| crystal | symmetry | system | method | remark | result |
|---|---|---|---|---|---|
| bismuth tantalum carbide (BiTaC2) | R3m, #160 | - | PBE+D3(BJ) | - | m_h* (harmonic average over directions) 0.671 mₑ |
| AlGaPSb | R3m, #160 | ε_biax = -2.25% in the (0001) plane, all other strains zero | rSCAN | doubtful | N(E) within ~0.2 eV of E_F 0.012 states/eV per atom |
| RuCoNiSi6 | P3m1 | - | DFT-PBEsol | - | cell length a 3.804 Å; lattice parameter c 9.599 Å; calculated density 5.346 g/cm³; average nearest-neighbour interatomic distance 2.312 Å; shortest Co–X distance (X in the first shell) 2.257 Å; longest center-to-vertex distance in the Co coordination polyhedron 2.338 Å |
| magnesium indium oxide (Mg2In2O5) | P6_3/mmc, #194 | +2% (11-20) biaxial strain | PET-MAD-S 1.6 (machine-learned potential) | - | atomic volume 13.2 Å³ per atom |